First-principles data

## intermediate in the aqueous oxidation of the Ge-Si bond of GeH-Si at a corner of a ten-atom cage cut from silicon and capped with H, as on a (111) face, with Si elsewhere (a cluster model of SiGe) by H2O2, 3 further explicit waters, etchant at 1 mol/L, multistep oxidation; at this point: with the bond whole
ωB97M-V/SMD//B3LYP-D4 results
Ge(central)–Si(leaving) Wiberg index: 0.69
intrinsic atomic orbital (IAO) charge on the Ge center: -0.24 e
IAO atomic charge on the departing Si atom: 0.56 e

## transition state in the aqueous cleavage of the Ge-Si bond of Ge(SiH3)2(OH)-SiH3 (a cluster model of SiGe) by HF, 3 further explicit waters, etchant at 1 mol/L, direct path with no adduct; at this point: Ge-F forms, Ge-Si breaks and 2 H transfers
ωB97M-V/SMD//B3LYP-D4 results
Ge(central)–Si(leaving) Wiberg index: 0.12
intrinsic atomic orbital (IAO) charge on the Ge center: 0.82 e
IAO atomic charge on the departing Si atom: -0.20 e
Wiberg bond order (WBO) of the forming germanium–fluorine bond: 0.53